DFT results

1. Ge4 Mo1 Ta1 V4 Zr2 (space group I4mm): optB88-vdW (remark: doubtful: it includes the strain energy of another functional's geometry) formation energy per atom -0.40 eV atom⁻¹
2. W5Mo7 intermetallic (space group P2/m), +2% (001) biaxial strain: r²SCAN lattice constant a 5.582 Å, unit-cell parameter b 4.568 Å, unit-cell edge length c 7.619 Å, mass per unit volume 13.60 g/cm^3, average nearest-neighbor distance 2.700 Å, minimum first-shell distance around Mo 2.698 Å
3. TiAl6 (space group C2/m): BEEF-vdW volume 16.4 Å³ per atom
4. WMoRuCo intermetallic (space group Pmm2): r²SCAN formation energy per atom 0.18 eV atom⁻¹
5. Ag2 Ge1 Ni1 Se4 (space group Pmn2_1): SevenNet-0 (machine-learned potential) modulus of rigidity (Hill average) 9.50 GPa, Young's modulus E in the Hill approximation 26.71 GPa, VRH Poisson's ratio 0.406, aggregate compressional wave velocity V_P 3.280 km/s, transverse wave speed c_T in a polycrystalline solid 1.305 km/s, elastic Debye temperature θ_D 151.2 K
6. Pb4H6Cl10Si4 (space group P-1), -2.4% uniaxial strain along [100]: rVV10 (remark: doubtful) hole effective mass (harmonic mean over directions) 4.305 m_e
7. Mg4Zn4Se7Te (space group P3m1): LDA electron effective mass m* 0.12 m_e
8. ScAgNiGa (space group F-43m): PET-OMat-S (machine-learned potential) elastic Debye temperature θ_D 186.2 K
9. HfW4Se5Te5 (space group P3m1): SCAN+rVV10 (remark: doubtful: it includes the strain energy of another functional's geometry) formation energy per atom -0.15 eV atom⁻¹
10. lead tin oxide Pb2Sn3O8 (space group C2/m): r²SCAN-L volume 15.7 Å³ per atom
11. Cs2PtSb2 (space group Cmcm): MACE-MPA-0 (machine-learned potential) incompressibility 17 GPa
12. Zr5S4 (space group I4/m), +0.75% biaxial strain in the (001) plane: SevenNet-l3i5 (machine-learned potential) volume 21.4 Å³ per atom
13. Co4Al3Si (space group R3), +5.4% shear strain between [1-100] and [0001]: HSE06 calculated bandgap energy 0.00 eV
14. Cd2 Hg1 Se2 Te1 (space group Cm): PBEsol volume 30.4 Å³ per atom
15. YLu2Ag3 intermetallic (space group P4/mmm): PBEsol density of electronic states g(E) within roughly 0.2 eV on either side of the Fermi level 0.544 states/eV per atom
16. Al2Ga2SSe5 (space group Cm): PET-MAD-S 1.6+D3(BJ) (machine-learned potential) (remark: without LO-TO splitting) highest phonon wavenumber at q = 0 (without LO–TO splitting) 410 cm-1